Calculated properties

r²SCAN predicts that Bi$_2$Ga$_7$ in P$\bar{3}$1m has a ρ$_{calc}$ of 7.590 g/cm^3, an average nearest-neighbor distance of 2.901 Å, an a of 5.649 Å, a unit-cell parameter c of 7.174 Å and an average of the 12 shortest interatomic distances from the Ga site of 3.136 Å. r²SCAN predicts that ZnMgO$_2$ in Pm has a ρ$_{calc}$ of 4.273 g/cm^3, an average nearest-neighbor distance of 1.966 Å, an a of 5.156 Å, a b-axis length of 6.505 Å, a unit-cell parameter c of 5.639 Å and a β (conventional cell) of 90.02 degrees. GGA-PBEsol gives MnAg3Se4 in I-42m (spins alternating (110) planes) a ρ$_{calc}$ of 6.070 g/cm^3 and an average nearest-neighbor distance of 2.377 Å. GGA-PBEsol gives Co$_5$Si in P$\bar{6}$2m a ρ$_{calc}$ of 8.685 g/cm^3, an average nearest-neighbor distance of 2.433 Å, an a of 4.241 Å, a unit-cell parameter c of 3.962 Å and an average of the 12 shortest interatomic distances from the Co site of 2.441 Å. r²SCAN gives Ni$_2$Co$_2$IrSi$_{10}$ in R3m a ρ$_{calc}$ of 5.952 g/cm^3, an average nearest-neighbor distance of 2.303 Å, an a of 3.802 Å, a unit-cell parameter c of 47.36 Å and an average of the 8 shortest interatomic distances from the Ir site of 2.438 Å. r²SCAN predicts that B2 PdY has a ρ$_{calc}$ of 7.563 g/cm^3, an average nearest-neighbor distance of 3.031 Å, an a of 3.500 Å and a minimum pair distance r$_{min}$ around Pd sites of 3.031 Å. r²SCAN+rVV10 gives In$_2$SnSe$_4$ in R$\bar{3}$m a ρ$_{calc}$ of 6.062 g/cm^3, an average nearest-neighbor distance of 2.785 Å, an a of 4.034 Å and an average of the 6 shortest interatomic distances from the In site of 2.817 Å. r²SCAN+rVV10 gives AlBNSb in P3m1 a ρ$_{calc}$ of 5.123 g/cm^3, an average nearest-neighbor distance of 1.959 Å, an a of 3.129 Å, a unit-cell parameter c of 19.91 Å and an average distance from the Sb site to its first coordination shell of 2.267 Å. r²SCAN gives V$_7$NbC$_8$ in P3m1 a ρ$_{calc}$ of 5.516 g/cm^3, an average nearest-neighbor distance of 1.989 Å, an a of 3.438 Å, a unit-cell parameter c of 16.05 Å and an average of the 4 shortest interatomic distances from the V site of 2.019 Å. r²SCAN+rVV10 gives Mo$_3$ZrSe$_8$ in R$\bar{3}$m a ρ$_{calc}$ of 6.425 g/cm^3, an average nearest-neighbor distance of 2.567 Å, an a of 6.829 Å, a unit-cell parameter c of 19.41 Å and an average of the 6 shortest interatomic distances from the Mo site of 2.563 Å. r²SCAN gives Pb$_2$CaCs$_2$Te$_4$ in C2/m a ρ$_{calc}$ of 5.415 g/cm^3, an average nearest-neighbor distance of 3.185 Å, an a of 19.51 Å, a b-axis length of 4.554 Å, a unit-cell parameter c of 9.560 Å and a β (conventional cell) of 117.3 degrees. GGA-PBEsol gives B2 MnPd in Pm-3m (+2.4% biaxial strain in the (001) plane) (remark: not the ground state) a ρ$_{calc}$ of 9.213 g/cm^3, an average nearest-neighbor distance of 2.666 Å, a shortest Mn–X distance (X in the first shell) of 2.666 Å, a first-shell Mn bond distance (max.) of 2.666 Å and a lattice strain Δd/d$_0$ of the (001) planes of -4.059 %. GGA-PBEsol predicts that Hg$_2$Be$_2$Se$_3$Te in Cm has a ρ$_{calc}$ of 6.819 g/cm^3, an average nearest-neighbor distance of 2.387 Å, an a of 6.956 Å, a b-axis length of 4.017 Å, a unit-cell parameter c of 13.86 Å and a β (conventional cell) of 99.72 degrees. r²SCAN gives Al$_6$CuRh$_5$ in Cmmm a ρ$_{calc}$ of 7.760 g/cm^3, an average nearest-neighbor distance of 2.570 Å, an a of 4.231 Å, a b-axis length of 12.70 Å, a unit-cell parameter c of 5.894 Å and an average of the 14 shortest interatomic distances from the Cu site of 2.744 Å. r²SCAN predicts that Y$_4$Sb$_3$Bi in Cmmm has a ρ$_{calc}$ of 6.359 g/cm^3 and an average nearest-neighbor distance of 3.109 Å. r²SCAN predicts that PbAg$_8$ in I4/mmm has a ρ$_{calc}$ of 10.68 g/cm^3, an average nearest-neighbor distance of 2.875 Å, an a of 8.917 Å, a unit-cell parameter c of 4.185 Å and an average of the 12 shortest interatomic distances from the Pb site of 3.026 Å. GGA-PBEsol predicts that Ac$_2$MnO$_4$ in I4/mmm has a ρ$_{calc}$ of 9.496 g/cm^3, an average nearest-neighbor distance of 2.219 Å, an a of 3.843 Å, a unit-cell parameter c of 13.57 Å and an average of the 4 shortest interatomic distances from the Mn site of 1.921 Å. GGA-PBEsol predicts that Rh3Ni5 in I-4m2 has a ρ$_{calc}$ of 10.71 g/cm^3, an average nearest-neighbor distance of 2.516 Å, an a of 3.587 Å, a unit-cell parameter c of 14.51 Å and an average of the 12 shortest interatomic distances from the Ni site of 2.542 Å. r²SCAN predicts that In$_2$V$_3$Ta$_3$ in I4mm has a ρ$_{calc}$ of 11.24 g/cm^3, an average nearest-neighbor distance of 2.756 Å, an a of 4.670 Å, a unit-cell parameter c of 12.54 Å and an average of the 9 shortest interatomic distances from the V site of 2.806 Å. r²SCAN gives Cu$_3$KS$_2$ in R$\bar{3}$m a ρ$_{calc}$ of 4.498 g/cm^3, an average nearest-neighbor distance of 2.530 Å, an a of 3.966 Å, a unit-cell parameter c of 23.89 Å and an average of the 8 shortest interatomic distances from the K site of 3.219 Å. Experiment gives Cu3KS2 (CsAg3S2 type, C2/m) a density of 4.46 g/cm³ (X-ray density, X-ray diffraction). r²SCAN predicts that Al$_3$RuFe$_2$ in P4/mmm has a ρ$_{calc}$ of 6.370 g/cm^3, an average nearest-neighbor distance of 2.532 Å, an a of 3.042 Å, a unit-cell parameter c of 8.275 Å and an average of the 14 shortest interatomic distances from the Ru site of 2.743 Å. GGA-PBEsol gives FeNi9Cu2 in P4/mmm a ρ$_{calc}$ of 9.298 g/cm^3, an average nearest-neighbor distance of 2.457 Å, an a of 3.487 Å, a unit-cell parameter c of 10.44 Å and an average of the 12 shortest interatomic distances from the Ni site of 2.464 Å. HSE predicts that Cd$_3$MgS$_3$Se in Pmm2 has a ρ$_{calc}$ of 5.472 g/cm^3 and an average nearest-neighbor distance of 2.691 Å. r²SCAN predicts that PbZnPt$_3$Sb in P1 has a ρ$_{calc}$ of 13.74 g/cm^3, an average nearest-neighbor distance of 2.651 Å, an a of 7.177 Å, a b-axis length of 8.885 Å and a unit-cell parameter c of 8.889 Å.